formula	space group	method	result
barium zinc germanate (BaZnGeO4)	P6_3, no. 173	r2SCAN shifted to the HSE06 gap	zero-frequency electronic refractive index 1.75; ε_inf 3.06; refractive index n (λ = 589 nm) 1.77; Δn(λ → ∞) 0.019; birefringence at a wavelength of 589 nm 0.020; V-number 43
thallium hexachloroplatinate (Tl2PtCl6)	Fm-3m, no. 225	r2SCAN+rVV10 shifted to the HSE06 gap	zero-frequency electronic refractive index 2.16; ε_inf 4.68; refractive index n (λ = 589 nm) 2.26; direct absorption edge (α = 1 μm⁻¹) 3.44 eV; calculated energy difference ΔE (absorption onset minus band gap) 0.87 eV; direct absorption edge (α = 10 μm⁻¹) 3.77 eV